Fr$_2$AsOCl$_3$F$_2$ (No. 8) by PBEsol (remark: doubtful: two programs disagree under PBEsol) => electron band mass 0.82 m₀
AlGa$_2$ScN$_4$ (No. 111) by PBEsol => electron band mass 0.27 m₀
ScK$_2$Cl$_5$ (No. 123) by PBEsol (remark: doubtful) => electron band mass 2.58 m₀
RbClF6 (R-3m) by PBEsol (remark: doubtful) => electron band mass 3.18 m₀
ordered Sr$_{0.5}$Ca$_{0.5}$S (No. 166) by PBEsol+D3(BJ) => electron band mass 0.38 m₀
AlInCu$_2$O$_4$ (No. 10) by LDA => electron band mass 0.59 m₀
ordered Sr₀.₅Ca₀.₅CO₃ (#148) by BLYP => electron band mass 0.79 m₀
ScLiI$_4$ (No. 10) by rVV10 (remark: doubtful) => electron band mass 0.97 m₀
Ga$_2$CaSe$_2$Te$_2$ (No. 5) by PBEsol+D3(BJ) (remark: doubtful) => electron band mass 0.27 m₀
W2SnS5Te (Cm) by r2SCAN => electron band mass 1.29 m₀
NaLiAu2Pb2Te4 (P2) by r2SCAN => electron band mass 0.24 m₀
CuScSe$_2$ (No. 62) by r2SCAN+D3(BJ)-ATM => electron band mass 0.79 m₀
HgLi$_2$SiTe$_4$ (No. 121) by HSE06 => electron band mass 0.16 m₀
Hg$_3$BeS$_4$ (No. 121) by PBEsol => electron band mass 0.07 m₀
GaIn$_3$Zn$_2$O$_8$ (No. 166) by r2SCAN => electron band mass 0.22 m₀
Ca2TiO4 (Pbam) by vdW-DF3-opt1 => electron band mass 1.87 m₀